DFT results

Crystal, Case, Method, Remark, Nuclear quadrupole coupling constant C_Q of ¹⁷O [MHz], η (EFG)
amorphous InGaZnO4 (cooled at 3 K/ps), "O atom (bonded to 1 In, 2 Ga and 1 Zn; 3.79 Å from the defect) at an O vacancy holding one H (charge +1; as H on metal; the missing O was bonded to 3 Ga; nearest metals Ga at 1.6 Å, Ga at 2.1 Å, Ga at 2.7 Å, Ga at 2.8 Å and In at 3.3 Å)", r2SCAN meta-GGA, such values missed their lab check; a learned potential made the glass; includes a lasting rearrangement of the glass, -2.83, 0.58